Simulation summary

formula; space group; functional; calculated band gap [eV]
Na2SrO2; P-3m1; HSE06; 4.34